compound	symmetry	theory	real part of the dielectric function at 633 nm	imaginary part of the dielectric function at 633 nm
Pd$_{5}$SeSn	No. 123	r²SCAN	-7.2	19